LaPt4Zn2Al(10-10) surface in R-3m, no. 166, 6.2 Å thick film; PET-MAD-S 1.6 (machine-learned potential); surface energy: 1.5 J m⁻²
MgLaPdSi2(100) surface in I-4m2, no. 119, 10.4 Å thick film; r2SCAN+D3(BJ)-ATM+SOC (remark: doubtful: it includes the strain energy of another functional's geometry); surface energy: 1.6 J m⁻²
tetragonal GeP in I4mm, (110) surface, 12.5 Å film; BEEF-vdW (remark: doubtful: it includes the strain energy of another functional's geometry); surface energy: 0.5 J m⁻²
SnGe3C2 in P3m1, (11-20) surface, 3.6 Å film; hybrid DFT (HSE06) (remark: doubtful: it includes the strain energy of another functional's geometry); surface energy: 0.8 J m⁻²
Ag7Cu2(100) surface in P-1, no. 2, 4.8 Å thick film; MACE-MPA-0 (machine-learned potential) (remark: doubtful: a label or description may not fit the structure that was computed); surface energy: 0.9 J m⁻²
LaIrGe in P213, (001) surface, 12.9 Å film; r2SCAN+D3(BJ)-ATM; surface energy: 1.5 J m⁻²
Ta2Co6B in Fm-3m, (111) surface, 12.7 Å film; DFT-PBEsol; surface energy: 2.9 J m⁻²
Zr2NiP2(10-10) surface in P6_3/mmc, no. 194, 6.5 Å thick film; r2SCAN+SOC (remark: doubtful: it includes the strain energy of another functional's geometry); surface energy: 2.2 J m⁻²
SrMg2Y(110) surface in P4/mmm, no. 123, 8.4 Å thick film; optB88-vdW (remark: doubtful: it includes the strain energy of another functional's geometry); surface energy: 0.9 J m⁻²
Nb8V2Mo(110) surface in C2/m, no. 12, 8.7 Å thick film; MACE-MPA-0 (machine-learned potential); surface energy: 2.4 J m⁻²
Co2C in Pnnm, (110) surface, 6.1 Å film; SevenNet-0 (machine-learned potential); surface energy: 1.7 J m⁻²
CaRuGa2(11-20) surface in R-3m, no. 166, 6.3 Å thick film; PET-MAD-S 1.6 (machine-learned potential); surface energy: 1.4 J m⁻²
orthorhombic BeSiN2(100) surface in Pna2_1, no. 33, 7.5 Å thick film; WC (remark: doubtful: it includes the strain energy of another functional's geometry); surface energy: 2.8 J m⁻²
CaCuBi(110) surface in F-43m, no. 216, 7.0 Å thick film; optB88-vdW (remark: doubtful: it includes the strain energy of another functional's geometry); surface energy: 0.8 J m⁻²
W3Mo2Ni(010) surface in Amm2, no. 38, 4.8 Å thick film; PET-OMat-S (machine-learned potential); surface energy: 3.1 J m⁻²
Y4PdZn2Al(10-10) surface in R-3m, no. 166, 4.3 Å thick film; DFT-PBEsol; surface energy: 1.3 J m⁻²